Crystal	Space group	Theory	Remark	top zone-centre optical mode [1/cm]
Mg3ZnSe4	P3m1	MACE-MPA-0+D3(BJ) (machine-learned potential)	without LO-TO splitting	332